Simulation summary

We ran RPBE ΔSCF on r²SCAN+rVV10 geometries on a Cl atom (bonded to P; one of 3 alike) of intact adsorbed PCl3 on Ru(0001), with a quarter layer of O in hcp hollows (2×2) (coverage 0.99 per nm²) (remark: not checked against measurements; at best metastable, as a reacted form is lower) and found that its Cl 2p3/2 binding energy shift relative to Cl bonded to P in gas-phase PCl<sub>3</sub> (work function of the adsorbate-free surface added) is -2.25 eV. When a Cl atom (bonded to Sn; accepting an H bond from O; one of 3 alike) of intact adsorbed SnCl4 on a-HfO<sub>2</sub> (6.7 OH/nm²) (θ = 0.84 nm⁻²) is calculated with HSE06 ΔSCF on r²SCAN+rVV10 geometries (remark: not checked against measurements; one small patch, and a learned potential made the glass), the Cl 2p3/2 core-electron binding energy shift (ΔCEBE) relative to Cl bound to Sn in an isolated SnCl<sub>4</sub> molecule is -3.10 eV. We ran RPBE ΔSCF on r²SCAN+rVV10 geometries on a Cl atom (bonded to Al, and to Ti of the surface; one of 2 alike) of intact adsorbed AlMeCl2 on TiN(100) (clean surface) (θ = 0.86 nm⁻²) (remark: not checked against measurements) and found that its core-level Cl 2p3/2 binding-energy shift (relative to Cl bonded to Al in gaseous AlMeCl2, after adding the adsorbate-free surface's work function) is -3.14 eV. We ran RPBE ΔSCF on r²SCAN+rVV10 geometries on a Cl atom (in Cl3Nb; bonded to Nb) of reacted NbCl5 (split into Cl3Nb (on Co and Si) and 2 × Cl (on Si)) on adsorbate-free CoSi<sub>2</sub>(111) cut to expose an intact Si-Co-Si sandwich layer (θ = 0.91 nm⁻²) (remark: not checked against measurements; other products may be lower) and found that its ΔE<sub>B</sub>(Cl 2p3/2) + Φ(adsorbate-free surface), relative to the average over 5 Cl bonded to Nb in gaseous NbCl<sub>5</sub> is -2.94 eV. We ran HSE06 ΔSCF on r²SCAN+rVV10 geometries on a Cl atom (in Cl3Zr; bonded to Zr; one of 3 alike) of reacted ZrCl4 (split into Cl3FZr (with F from the slab, on F) and Cl (on Si)) on F-terminated Si(111) (one F per top-layer Si atom) (θ = 0.87 nm⁻²) (remark: not checked against measurements; an idealized termination; other products may be lower) and found that its Cl 2p3/2 core-electron binding energy shift (ΔCEBE) relative to Cl bound to Zr in an isolated ZrCl<sub>4</sub> molecule is -0.95 eV. We ran r²SCAN ΔSCF on r²SCAN+rVV10 geometries on a Cl atom (bonded to Mo, and to Ir of the surface; one of 2 alike) of intact adsorbed MoCl5 on Ir(111), with a quarter layer of O in fcc hollows (2×2) (coverage 0.98 per nm²) (remark: not checked against measurements; may be in another magnetic state; at best metastable, as a reacted form is lower; a bond of the surface opens) and found that its Cl 2p3/2 binding energy shift relative to Cl bonded to H in gas-phase HCl (work function of the adsorbate-free surface added) is -4.20 eV, its Cl 2p3/2 BE shift, initial-state part (adsorbate-free surface WF added, reference: Cl bonded to H in gas-phase HCl) is 0.52 eV and its electronic relaxation part of the work-function-corrected chlorine 2p3/2 XPS shift vs. Cl attached to H in HCl vapour (Φ of the adsorbate-free surface added) is -4.72 eV. We ran r²SCAN ΔSCF on r²SCAN+rVV10 geometries on a Cl atom (bonded to Si of the surface; one of 2 alike) of reacted ZrCl4 (split into Cl2Zr (on N and Si) and 2 × Cl (on Si)) on β-Si<sub>3</sub>N<sub>4</sub> (10-10) surface without adsorbates (θ = 0.76 nm⁻²) (remark: not checked against measurements; other products may be lower) and found that its Cl 2p3/2 core-electron binding energy shift (ΔCEBE) relative to Cl bound to Zr in an isolated ZrCl<sub>4</sub> molecule is -0.70 eV, its Cl 2p3/2 CLS in the initial-state approximation, relative to Cl bonded to Zr in isolated ZrCl<sub>4</sub> molecules is 0.01 eV and its Cl 2p3/2 BE shift due to final-state effects, referenced to Cl bound to Zr in ZrCl<sub>4</sub> vapor is -0.71 eV. We ran HSE06 ΔSCF on r²SCAN+rVV10 geometries on a Cl atom (bonded to Mo; accepting an H bond from O; one of 2 alike) of intact adsorbed MoCl5 on (101)-oriented α-cristobalite SiO<sub>2</sub> with surface concentrations of 2.4 × 10¹⁴ OSi(CH3)3/cm² and 2.4 × 10¹⁴ OH/cm² (θ = 0.61 nm⁻²) (remark: not checked against measurements; one of several forms of this termination) and found that its Cl 2p3/2 core-electron binding energy shift (ΔCEBE) relative to Cl bound to H in an isolated HCl molecule is -3.62 eV. We ran r²SCAN ΔSCF on r²SCAN+rVV10 geometries on a Cl atom (bonded to B) of intact adsorbed BCl3 on clean (-111)-oriented monoclinic ZrO<sub>2</sub> surface (θ = 0.75 nm⁻²) (remark: not checked against measurements) and found that its Cl 2p3/2 core-electron binding energy shift (ΔCEBE) relative to Cl bound to B in an isolated BCl<sub>3</sub> molecule is -2.81 eV, its Cl 2p3/2 CLS in the initial-state approximation, relative to Cl bonded to B in isolated BCl<sub>3</sub> molecules is -1.58 eV and its Cl 2p3/2 BE shift due to final-state effects, referenced to Cl bound to B in BCl<sub>3</sub> vapor is -1.23 eV.